Simulation summary

Q: What does DFT (r2SCAN) give for a Ga atom (bonded to 4 O; 3.95 Å from the defect) at interstitial H (charge +1; as a hydroxyl; nearest metals In at 2.6 Å, In at 2.7 Å, Zn at 2.8 Å, Zn at 3.0 Å and In at 3.1 Å) in low-density non-crystalline InGaZnO₄ (mass density 5.53 g/cm³) (remark: such values missed their lab check; a learned potential made the glass)?
A: The NQCC C_Q for Ga-71 is -21.5 MHz and the EFG asymmetry parameter η is 0.35.

Task: estimate the hybrid DFT (HSE06) result for the P_O defect in α-quartz SiO₂ (charge 0, spin 1/2, about C1 symmetry, nucleus: O with 2 Si at 1.61 Å, 3.08 Å from the atom with the most spin).
Answer: isotropic ¹⁷O HFCC -13.4 MHz, electron–nuclear dipolar coupling constant T for ¹⁷O (A∥ = A_iso + 2T) -2.63 MHz, ¹⁷O CQ -5.60 MHz, EFG asymmetry parameter η 0.16, ∫(ρ↑ − ρ↓) dV over the atom's Voronoi cell 0.026 electrons and s-orbital spin population in the atom's PAW sphere 0.002 electrons